{"compound": "clean (0001) surface of ruthenium", "system": "tris(tert-butoxy)(hydroxy)silane adsorbed on a full inhibitor layer of (dimethylamino)trimethylsilane (bound by SiMe3(NMe2) → SiC5H14N* + ½ H2; 1.9 per nm²), less one molecule per cell,, 1.57 nm² surface unit cell", "method": "rev-vdW-DF2//r2SCAN+rVV10", "remark": "not checked against measurements", "molecular ΔE_ads (negative for binding) [eV]": -0.89}
{"compound": "clean amorphous HfO2", "system": "reaction [C6H7N]* + HfCl4 → [C6H7N]·HfCl4* at a full inhibitor layer of aniline (bound by aniline → C6H6N* + H*; 1.7 per nm²), 1.19 nm² supercell, gas pressure 10 Pa", "method": "transition-state theory on optB88-vdW//r2SCAN+rVV10", "remark": "not checked against measurements; an unconfirmed saddle; one patch of a glass that a learned potential made; with estimated vibrations", "Arrhenius parameter Ea for the rate constant from the adsorbed state at 250 °C [eV]": 1.35, "lg(k/s⁻¹) for the reaction starting from the adsorbed state, 250 °C": 0.1, "common logarithm of the rate coefficient for the reverse process (per second) at 250 °C": 5.6, "log10 of the one-way (forward) rate per site in s⁻¹ at 250 °C, with no reverse reaction": 0.1}
{"compound": "clean TiN(100)", "system": "reaction MoOCl4 → MoOCl3* + Cl* at a full inhibitor layer of 3-hexyne (bound by hexyne → C6H9* + ½ H2; 2.8 per nm²), less one molecule per cell,, 1.78 nm² supercell, gas pressure 10 Pa", "method": "transition-state theory on optB88-vdW//r2SCAN+rVV10", "remark": "not checked against measurements; its electronic state is in doubt; the product can fall back, so it assumes a further step that takes 1 s; with estimated vibrations", "base-10 logarithm of the per-site net rate in s⁻¹ at 250 °C, assuming no competing reactions": -3.3, "base-10 logarithm of the per-site net rate in s⁻¹ at 400 °C, assuming no competing reactions": -2.5, "base-10 logarithm of the per-site net rate in s⁻¹ at 550 °C, assuming no competing reactions": -1.9}
{"compound": "O-precovered Mo(110) (θ = 0.5 ML, threefold hollows, 2×1 structure)", "system": "reaction Ru(tmm)(CO)3 → RuC6H6O2* + CO* (Ru(tmm)(CO)3 = tricarbonyl(trimethylenemethane)ruthenium), 1.12 nm² surface unit cell", "method": "rev-vdW-DF2//r2SCAN+rVV10", "remark": "r2SCAN+rVV10 missed its lab check on barriers", "ΔE‡ relative to the separated reactants [eV]": -0.22}
{"compound": "clean (110) surface of copper", "system": "reaction Ru(EtCp)2 → C14H17Ru* + H* (by C-H scission; Ru(EtCp)2 = bis(ethylcyclopentadienyl)ruthenium), 1.08 nm² supercell, gas pressure 10 Pa", "method": "transition-state theory on optB88-vdW//r2SCAN+rVV10", "remark": "r2SCAN+rVV10 missed its lab check on sticking probabilities; crowded by its periodic images", "Arrhenius parameter Ea for the rate constant from the adsorbed state at 250 °C [eV]": 0.84, "lg(k/s⁻¹) for the reaction starting from the adsorbed state, 250 °C": 4.3}
{"compound": "methyl-terminated amorphous SiO2 with residual OH (2.8 Si-CH3 and 1.4 OH per nm²), a model of SiOCH", "system": "inhibitor layer of phenylphosphonic acid (bound by PhPO3H2 + OH* → PC6H6O3* + H2O), 1.45 nm² surface unit cell", "method": "rev-vdW-DF2//r2SCAN+rVV10", "remark": "r2SCAN+rVV10 missed its lab check on layers' densities and losses; another form might fill its gaps; one patch of a glass that a learned potential made; the slab may have a lower form", "maximum coverage before sites run out or added molecules gain over 0.5 eV less than the first [molecules per nm²]": 0.7}
{"compound": "amorphous MoO3 with 4.1 OH per nm² (a model of molybdenum's native oxide)", "system": "reaction Ru(EtCp)2 → C14H17Ru* + H* (by C-H scission; Ru(EtCp)2 = bis(ethylcyclopentadienyl)ruthenium) at a full inhibitor layer of aniline (bound by aniline + OH* → C6H6N* + H2O; 2.7 per nm²), less one molecule per cell,, 1.46 nm² cell", "method": "HSE06-D3(BJ)//r2SCAN+rVV10", "remark": "not checked against measurements; a structure isn't fully relaxed; one patch of a glass that a learned potential made", "reaction energy to the adsorbed products, relative to the separated reactants [eV]": -0.25}
{"compound": "bare W(110)", "system": "reaction Hf(NMe2)4 → Hf(NMe2)3* + NMe2* (Hf(NMe2)4 = tetrakis(dimethylamido)hafnium) at a full inhibitor layer of dichlorodimethylsilane (bound by SiMe2Cl2 → SiC2H6* + 2 Cl*; 2.0 per nm²), 1.48 nm² cell, gas at 10 Pa", "method": "transition-state theory on r2SCAN+rVV10", "remark": "not checked against measurements; the inhibitors move aside, over an unknown barrier; with estimated vibrations", "log10(A / s⁻¹) for the reaction from the adsorbed state at 250 °C": 8.2, "lg(k/s⁻¹) for the reaction starting from the adsorbed state, 250 °C": 1.2}